Calculated properties

## Pt6CuSn (Fm-3m)
r2SCAN meta-GGA results
5d orbital population per Pt atom (occupied states): 9.0
mean energy of the filled platinum 5d states measured from the Fermi level: -3.31 eV
3d orbital population per Cu atom (occupied states): 9.8
mean energy of the filled copper 3d states measured from the Fermi level: -1.84 eV
5s orbital population per Sn atom (occupied states): 1.4
mean energy of the filled tin 5s states measured from the Fermi level: -8.03 eV

## La5Sb3Br (P63/mcm)
r2SCAN+rVV10 results
mean atomic volume: 30.2 Å³ per atom

## C₂₄H₄₂As₂Cl₂Pd (P1̄)
r2SCAN+rVV10 shifted to the HSE06 gap results
refractive index at 589 nm in a direction 21° from the a axis: 1.76
589 nm refractive index along an indicatrix axis inclined at 30° to b: 1.80
principal index of refraction at λ = 589 nm with vibration direction 41° from c: 1.94

## YNb₂Ge₂ (I4/mmm)
r2SCAN meta-GGA results
L*: 78
redness (a*): 0.00
colour coordinate b*: 3
metric chroma C*ab: 3